Computed values

ferroelectric LiNbO$_3$, interstitial F; DD-RSH-CAM (remark: the guest may have taken a host atom's site; this charge state isn't settled); nearest-neighbour F–Nb distance, charge state +3: 2.07 angstrom; nearest-neighbour F–Li distance, charge state +2: 2.15 angstrom; nearest-neighbour F–Li distance, charge state +1: 2.08 angstrom